Calculated properties

Calculations on CdAlBr4 in P-3 with DFT-LDA yield a net magnetic moment of 0.00 μB/atom.
With r2SCAN+rVV10, we obtain for KIn4Cl5 in I-4 a net magnetic moment of 0.00 μB/atom.
Calculations on La<sub>3</sub>NpO<sub>8</sub> in C2/c with r²SCAN yield a net magnetic moment of 0.00 μB/atom.
With GGA-PBEsol, we obtain for NaPd<sub>5</sub> in P6/mmm a net magnetic moment of 0.00 μB/atom.
Calculations on Ca4Pd7Ge6 in I4/mmm with r²SCAN yield a net magnetic moment of 0.00 μB/atom.
Calculations on Li<sub>2</sub>Cu<sub>3</sub>Si in R-3m with r2SCAN+rVV10 yield a net magnetic moment of 0.00 μB/atom.
Calculations on KBaCu<sub>2</sub>Sb<sub>2</sub> in P-3m1 with r²SCAN yield a net magnetic moment of 0.00 μB/atom.
With GGA-PBE, we obtain for KHf2N3 in I4/mmm a net magnetic moment of 0.00 μB/atom.
With r²SCAN, we obtain for Ga<sub>3</sub>Al<sub>2</sub>SbAs<sub>4</sub> in Cm a net magnetic moment of 0.00 μB/atom.
With r2SCAN+U, we obtain for CoO in P63/mmc a net magnetic moment of 0.00 μB/atom.
Calculations on Nb<sub>2</sub>Te<sub>6</sub>I in P2<sub>1</sub>/c with r2SCAN+rVV10 yield a net magnetic moment of 0.00 μB/atom.
With r²SCAN, we obtain for Rb2Be2Si2O7 in Pnn2 a net magnetic moment of 0.00 μB/atom.
Calculations on MgCoSi2 in Cmcm with GGA-PBE yield a net magnetic moment of 0.00 μB/atom.
Calculations on SrBi<sub>2</sub>S<sub>4</sub> in R-3m with r2SCAN+rVV10 yield a net magnetic moment of 0.00 μB/atom.
Calculations on Na<sub>3</sub>AuO in Pm-3m with r2SCAN+rVV10 yield a net magnetic moment of 0.00 μB/atom.
Calculations on BaPd<sub>2</sub>Ge<sub>2</sub> in I4/mmm with GGA-PBEsol yield a net magnetic moment of 0.00 μB/atom.